First-principles data

1. tetragonal SnInPt2Ba2Ge4 (P4mm), 2/2 superlattice: r²SCAN theoretical bandgap energy 0.0 eV
2. K2Ga2O2TeS (Pmm2), 1 + 1 superlattice: PBEsol theoretical bandgap energy 0.0 eV
3. L12 SnPd3: HSE06 theoretical bandgap energy 0.0 eV
4. AlGaSeS, sheet, 2L, parallel, top-layer Se over bottom-layer S: r2SCAN+D3(BJ) theoretical bandgap energy 1.8 eV
5. orthorhombic SnZrO4 (Pmmn), 2/2 superlattice: TASK theoretical bandgap energy 3.5 eV
6. cubic GaRhMo6 (Pm-3): r²SCAN theoretical bandgap energy 0.0 eV
7. tetragonal Cu2MoTaTi2 (P4mm), 1/1 superlattice: r2SCAN+SOC theoretical bandgap energy 0.0 eV
8. tetragonal WNi4CoFe2 (P4/mmm), 1/1 superlattice: PBEsol+DMFT theoretical bandgap energy 0.0 eV
9. trigonal MoTiS2TeSe (P3m1), 1/1 superlattice: mBEEF theoretical bandgap energy 0.0 eV
10. cubic SnNi6Sb (Fm-3m), 1/1 superlattice: r²SCAN theoretical bandgap energy 0.0 eV
11. tetragonal SnZnTi6 (P4/mmm), 1/1 superlattice: AM05 theoretical bandgap energy 0.0 eV
12. orthorhombic Zr3SiB (Cmcm): r2SCAN-L theoretical bandgap energy 0.0 eV